When tetragonal Sr$_{2}$CaPbO (P4/mmm) is calculated with PW91 (remark: doubtful: it includes the strain energy of another functional's geometry), the mixing enthalpy with respect to Pm-3m Sr$_{3}$PbO and Pm-3m Ca$_{3}$PbO is 18.50 meV per atom.